Calculations on the initial uptake of SiH3Cl with no inhibitor on Si0.5Ge0.5(100)-(2×1), with one Cl on each dimer atom versus amorphous SiO2 with 4.1 OH per nm² (precursor at 10 Pa) with transition-state theory on r2SCAN+rVV10 (no better than guessing on published processes) (remark: this method missed its lab check on sticking probabilities; first steps on ideal surfaces, not a film's selectivity; one patch of a glass that a learned potential made; the limits are for a further step that takes 1 s or no time; the slab has a lower form; this approach missed its lab check on selectivity; uptake on Cl-terminated SiGe may be too low) yield a lower limit of the log10 uptake rate ratio (Cl-terminated SiGe to SiO<sub>2</sub>) at 400 °C of -18.3, a lower limit of the log10 uptake rate ratio (Cl-terminated SiGe to SiO<sub>2</sub>) at 500 °C of -17.7, a lower limit of the log10 uptake rate ratio (Cl-terminated SiGe to SiO<sub>2</sub>) at 600 °C of -17.2, an upper bound on the difference in log10 uptake rate at 400 °C (Cl-terminated SiGe minus SiO<sub>2</sub>) of -5.6, an upper bound on the difference in log10 uptake rate at 500 °C (Cl-terminated SiGe minus SiO<sub>2</sub>) of -4.9 and an upper bound on the difference in log10 uptake rate at 600 °C (Cl-terminated SiGe minus SiO<sub>2</sub>) of -4.3.